Calculated properties

| Compound | Space group | Case | Functional | Remark | Result | measured |
|---|---|---|---|---|---|---|
| Ga6P5As | P3m1 | neutral O interstitial defect (O_i), 36-atom supercell, referenced to the pure elements | GGA-PBEsol | - | defect formation enthalpy ΔH_f -1.24 eV | - |
| demicheleite-(I) (bismuth thioiodide) | - | Cl replacing S (Cl_S), 1 in every 8 substituted | DFT-LDA | doubtful | total magnetic moment per cell 0.000 Bohr magnetons; highest spin moment of any atom 0.000 Bohr magnetons | - |
| B2 MgSc | Pm-3m | (110) facet, t_film = 10.1 Å | RPBE | - | DOS at E_F 1.694 states/eV per atom | - |
| diarsenic triselenide | C2/m | freestanding sheet, 2 layers thick | HSE06@PBE | - | valence band maximum below the vacuum level 5.42 eV | - |
| Sn2SeTe | C2/m | freestanding sheet, 2 layers thick | r2SCAN+rVV10 | - | calculated direct band gap 0.827 eV | - |
| ZnCdO2 | P4/mmm | (110) facet, t_film = 9.2 Å | r²SCAN | - | valence band maximum below the vacuum level 4.68 eV | - |
| t-hafnium(IV) oxide | - | (100) facet, t_film = 8.9 Å | GGA-PBE | - | electron affinity 1.85 eV | HfO2 (phase not stated): electron affinity = 2.7 eV |
| Mn2CoNiAl2Si2 | P-4m2 | - | PET-OMat-S (machine-learned potential) | - | MnCoAlSi–MnNiAlSi mixing energy (F-43m endmembers as reference) -11.33 meV/atom | - |
| Li2ClI | R-3m | (11-20) facet, t_film = 10.0 Å | HSE | - | calculated energy gap 4.55 eV | - |
| FeGa | Pm-3m | Si replacing Ga (Si_Ga), 1 in every 16 substituted | GGA-PBEsol | - | substitution energy E_sub -1.06 eV | - |
| Hf5CN4 | R-3m | - | r²SCAN | - | density of states within about 0.4 eV of the Fermi energy 0.271 states/eV per atom | - |
| Ni3Sn-type lanthanum trialuminide | - | - | GGA-PBEsol | - | cell volume per atom 21.7 Å^3/atom | - |
| MoP2 | Cmc21 | (010) surface, 22.3 Å film | r²SCAN | - | average nearest-neighbor distance 2.264 angstrom; slab thickness between the outermost nuclei 21.26 angstrom; minimum distance between any two atoms 2.140 angstrom | - |
| TiVGe2Si2 | C2 | - | PET-OMat-S (machine-learned potential) | - | cell volume per atom 14.5 Å^3/atom | - |
| quaternary Heusler MnCoNiSn | - | neutral Ni-on-Mn antisite (Ni_Mn), supercell size: 32 atoms | GGA-PBE | - | average outward displacement of the defect's nearest neighbors 0.003 angstrom; displacement d_max of the most displaced host atom 0.026 angstrom | - |
| CuPt-type InGaAs2 | - | neutral missing As atom (V_As) (next to 1 Ga and 3 In), 28-atom supercell, referenced to the pure elements | r²SCAN | - | defect formation enthalpy ΔH_f 2.49 eV | - |